r2SCAN+rVV10 gives a gain peak (mostly the antisymmetric N-C stretch of CH2 bonded to C and N) in the infrared difference spectrum (after less before, reacting groups only, field normal to the surface, 20 cm-1 line width) of the step O-H* + SiMe3(NC4H8) → O-SiMe2(NC4H8)* + CH4 on a-SiO₂ surface at a coverage of 4.1 OH/nm² (1.5 nm² cell) (remark: not checked against measurements; one small patch, and a learned potential made the glass; the product may have lower forms) an infrared intensity gained (per cell, as that of one line of the same height) of 27 km/mol. r2SCAN+rVV10 gives a gain peak (mostly the N-H stretch of hydrogen-bonded NH bonded to two Si) in the infrared difference spectrum (after less before, reacting groups only, field normal to the surface, 20 cm-1 line width) of the step Ru(chd)(CO)3 → Ru(chd)(CO)2* + CO (chd = 1,3-cyclohexadiene) on β-Si₃N₄(0001) with NH₂ and NH coverages of 6.0 and 6.0 nm⁻² (1.5 nm² cell) (remark: not checked against measurements; the product may have lower forms) an infrared intensity gained (per cell, as that of one line of the same height) of 9.4 km/mol.